Within rVV10, the tungsten molybdenum telluride WMo<sub>3</sub>Te<sub>8</sub> (Pmm2, no. 25) ((010)-plane biaxial strain: +1%) is found to have a volume of 27.0 Å³/atom.